Calculations on the (100) surface of B2 ZrPd (Pm-3m) (ending in Zr over Pd and, on the other side, ending in Pd over Zr) with r²SCAN yield a mean surface energy of 1.83 J/m² and a mean tensile surface stress averaged over directions of 1.1 N/m.
Calculations on the orthorhombic Ca5Te3O14 (110) surface (Cmce) (O termination above Ca, from the bulk band edges) with HSE06 yield an electron affinity of 1.88 eV.
With HSE06, we obtain for the rhombohedral MnHfO3 (10-17) surface (R-3) (O termination above Mn, O and HfO, from the bulk band edges) an ionization energy of 6.47 eV.
Calculations on a nitrogen-on-oxygen substitution (N(O)) in orthorhombic Y3AlO6 (Cmc21) (Wyck. 4a, frac. coords. 0 0.45 0.71) with r²SCAN with HSE06 band edges yield an emission width at 300 K (electron capture at charge 0) of 0.73 eV.
Calculations on a neutral vacancy on the copper sublattice (V(Cu)) in pyrite copper ditelluride (Cu-rich regime) with r²SCAN yield a unrelaxed formation energy of 0.64 eV and a change of net moment of 0.0 μB.
Calculations on the orthorhombic AlTi2O5 (100) surface (Cmcm) (AlTi2O5 termination above AlTi2O5) with r²SCAN yield a surface energy of 1.08 J/m2.
Calculations on a strontium-on-silver substitution (Sr(Ag)) in monoclinic AgInTeS (Cc) (growth conditions giving the lowest defect formation energy) with r²SCAN+rVV10 with HSE06 band edges yield a formation energy with Fermi level at valence band top (charge +1) of 0.62 eV, a formation energy with Fermi level at valence band top (charge 0) of 1.76 eV and a formation energy with Fermi level at valence band top (charge -1) of 3.56 eV.
Calculations on monoclinic C16H6Cu2N16 (P21/c) with r²SCAN+rVV10 yield a volume of 11.6 Å³/atom.
With r²SCAN with HSE06 band edges, we obtain for Ge on As's site in As2O5 (P41212) (site 4a at 0.1 0.1 0) a unpaired electrons (charge +1) of 0.00, a unpaired electrons (charge 0) of 1 and a unpaired electrons (charge -1) of 0.00.
Calculations on the monoclinic SrYScTe4 (100) surface (P2/m) (a half layer of Sc termination above Te) with r²SCAN+rVV10 yield a calculated gap at face of 0.62 eV.
Calculations on a holmium-on-cadmium substitution (Ho(Cd)) in rhombohedral ordered CdTe0.25Se0.75 (R3m) (Wyck. 3a, frac. coords. 0 0 0.49) with r²SCAN+rVV10 with HSE06 band edges (remark: 4f levels left out) yield a transition level above valence band (+1/0) of 0.90 eV and a transition level below conduction band (+1/0) of 0.02 eV.
Calculations on hexagonal Ca(SH)Br (P63mc) with r²SCAN+rVV10 yield an exfoliation energy of 15.1 meV/Å², an exfoliation energy of 61 meV/atom, a layer step in vacuum level of 1.87 eV and a layer thickness between outermost nuclei of 4.23 Å.